SevenNet-0 (machine-learned potential) predicts that ordered Al0.5InGa0.5O3 (space group R3) has a Voigt–Reuss–Hill shear modulus of 68.42 GPa, a VRH Young's modulus of 181.7 GPa, a C11 of 299.8 GPa, a C12 of 157.0 GPa, a C13 of 112.4 GPa and a C33 of 241.6 GPa. r²SCAN gives 51R-SiC (under uniaxial strain of +1.5% in the [0001] direction) an energy relative to the unstrained structure of 4.025 meV atom⁻¹ and a σ (uniaxial, tension positive) of 8.250 GPa. GGA-PBEsol gives Ti2CSi (space group R-3m) (+0.75% biaxial strain in the (10-10) plane) a perpendicular strain ε⊥ along the (10-10) normal of -0.494 %. PBE+D3(BJ) predicts that Ca3CdF8 (space group Pm-3m) has a volume of 14 Å3/atom.